First-principles data

crystal & space group & case & method & remark & defect formation energy [eV] \\
\hline
Zn$_{6}$S$_{5}$Se & P3m1, no. 156 & neutral V$_\text{Zn}$ center (site 4 of 6), 36 atoms per supercell, pure elements as reference & GGA-PBE & - & 4.06 \\
Mo$_{2}$S$_{3}$Se & Pmm2, no. 25 & neutral Se$_\text{i}$ center, 24 atoms per supercell, pure elements as reference & r2SCAN+D3(BJ) & - & 2.92 \\
In$_{3}$GaSe$_{3}$S & P3m1, no. 156 & neutral In$_\text{Ga}$ center, 32 atoms per supercell, pure elements as reference & LDA & - & 0.06 \\
RbZn$_{4}$As$_{3}$ & P4/mmm, no. 123 & neutral V$_\text{As}$ center (8-fold site), 32 atoms per supercell, pure elements as reference & MACE-MPA-0 (machine-learned potential) & - & 1.32 \\
In$_{2}$Al$_{4}$NP$_{5}$ & P1, no. 1 & neutral P$_\text{Al}$ center (site 3 of 4), 24 atoms per supercell, pure elements as reference & LDA & - & 2.31 \\
wurtzite zinc sulphide & P6$_{3}$mc, no. 186 & neutral V$_\text{S}$ center, in the zinc-rich limit, using a cell of 36 atoms & SevenNet-l3i5 (machine-learned potential) & - & 2.42 \\
Na$_{6}$Cl$_{5}$I & Cmmm, no. 65 & neutral Li$_\text{i}$ center, 24 atoms per supercell, pure elements as reference & SevenNet-0+D3(BJ) (machine-learned potential) & - & -0.66 \\
GaSb & P3m1 & neutral H interstitial, 36-atom cell, Sb-rich & GGA-PBEsol & doubtful & 1.12 \\
Pb$_{3}$Sn$_{3}$S$_{3}$Te$_{2}$Se & Cm, no. 8 & neutral V$_\text{S}$ center (site 2 of 2), 36 atoms per supercell, pure elements as reference & GGA-PBEsol & - & 2.04 \\
TaWSe$_{4}$ & P$\bar{6}$m2, no. 187 & neutral V$_\text{Ta}$ center, 24 atoms per supercell, pure elements as reference & GGA-PBE & doubtful: it includes the strain energy of another functional's geometry & 3.70 \\
PtNi$_{3}$Si$_{4}$ & Pm, no. 6 & neutral V$_\text{Ni}$ center (site 2 of 3), 32 atoms per supercell, pure elements as reference & GGA-PBE & - & 1.78 \\
Al$_{2}$SeS & - & neutral V$_\text{Al}$ center (next to 1 Al and 3 Se) in a sheet, 36 atoms per supercell, pure elements as reference & GGA-PBE & doubtful: it includes the strain energy of another functional's geometry & 2.70 \\